Simulation summary

Formula	System	Method	Clamped-ion elastic constant C33 [GPa]
Na and In co-doped wurtzite ZnO (25% and 25% of cation sites, respectively)	stress-free, one quasi-random Zn24Na12In12O48 cell, single domain	r2SCAN+rVV10	231